GGA-PBE gives rock-salt CaTe (Fm-3m) an ε(0) of 13.

GGA-PBEsol predicts that InGa₃P₄ (R3m) ((0001) biaxial strain, ε = +1.5%) (remark: doubtful) has an ε(0) of 14.

GGA-PBEsol predicts that natroxalate (NaCO₂) (-0.5% [010] uniaxial strain) has an ε(0) of 6.

GGA-PBEsol predicts that GeTiO4 (P-421m) (on the lattice of GeSiO4) has an ε(0) of 76.

GGA-PBEsol predicts that w-boron nitride (+2% [11-20] uniaxial strain) has an ε(0) of 7. Experimentally, unstrained BN (hexagonal, P63/mmc) has a static permittivity of 4.1 (ceramic).

GGA-PBE predicts that fluorite-type strontium dichloride has an ε(0) of 8. Measurements on SrCl2 (Fm-3m) find a static permittivity of 9.19 (298 K).

GGA-PBEsol predicts that GaAlP₂ (P-4m2) (keeping the GaAlAs₂ lattice) has an ε(0) of 13.

GGA-PBE predicts that LiAgCl2 (Pmn21) has an ε(0) of 6.

PBE+D3(BJ) predicts that Zr2N2ClBr (Pmm2) (+0.8% biaxial strain in the (001) plane) has an ε(0) of 18.

GGA-PBEsol predicts that SnWO₅ (Pmc2₁) (-2% [001] uniaxial strain) has an ε(0) of 9.

r²SCAN gives anatase-type tin(IV) oxide ((001) biaxial strain, ε = +2.4%) an ε(0) of 9. Measurements on unstrained SnO2 (P42/mnm) find a static permittivity of 9 (ceramic).

GGA-PBEsol predicts that Mg₅ZnO₆ (P31m) (pressure: 15 GPa) has an ε(0) of 7.

GGA-PBEsol gives CuAlTi2O6 (R3) (+1.2% biaxial strain in the (0001) plane) (remark: doubtful) an ε(0) of 30.

GGA-PBEsol predicts that wurtzite beryllium telluride (P6₃mc) has an ε(0) of 8.

GGA-PBE predicts that Ga₃AlN₄ (P-43m) has an ε(0) of 10.

GGA-PBE predicts that GaAl2As3 (P3m1) (remark: doubtful) has an ε(0) of 13.

GGA-PBE gives Al2PAs (P-4m2) (+5.4% shear strain between [100] and [001]) (remark: doubtful) an ε(0) of 11.

GGA-PBEsol gives PbSb2O6-type strontium metaantimonate an ε(0) of 9.

GGA-PBE gives OsRuAs₄ (P2/m) (remark: doubtful) an ε(0) of 36.

GGA-PBEsol predicts that rhombohedral ScCuO₂ has an ε(0) of 14.

GGA-PBE gives GaBP₂ (P-4m2) (keeping the AlBP₂ lattice) (remark: doubtful) an ε(0) of 12.

GGA-PBEsol gives caesium silver antimony chloride double perovskite (+3.6% [110]/[001] shear strain) an ε(0) of 13.

GGA-PBEsol predicts that GeSiO₄ (Cmmm) ([010] axis strained by +3%, remaining dimensions unchanged) has an ε(0) of 16.

PBE+D3(BJ) gives tungsten(IV) sulfide (P6₃/mmc) ((0001) biaxial strain, ε = -1%) an ε(0) of 12.

GGA-PBEsol predicts that hafnium(IV) silicate (Cmmm) (pressure: 1.5 GPa) has an ε(0) of 21. In the lab, HfSiO4 (amorphous) at ambient pressure shows a static permittivity of 11.

GGA-PBEsol predicts that Ga₂NbSbO₈ (Cm) has an ε(0) of 16.

PBE+D3(BJ) gives bismuth tellurium chloride (P6₃mc) (ε_biax = +1.6% in the (0001) plane, all other strains zero) (remark: doubtful) an ε(0) of 25.

BLYP gives anatase-type ZrO2 (I41/amd) (+2% biaxial strain in the (001) plane) an ε(0) of 21. Experiment gives unstrained ZrO2 (phase not stated) a static permittivity of 25 (approximate value).

GGA-PBEsol gives α-potassium acid fluoride (-1.5% [110] uniaxial strain) an ε(0) of 6.

GGA-PBE gives beta-trigermanium tetranitride (P6₃/m) (relaxed from P63/m) an ε(0) of 10. As measured, Ge3N4 (phase not stated) has a static permittivity of 6.5 (film).

GGA-PBEsol predicts that Al₆PAs₅ (P3m1) has an ε(0) of 11.

DFT-LDA gives magnesium dioxide (Pa-3) ((110) biaxial strain, ε = +1%) an ε(0) of 6.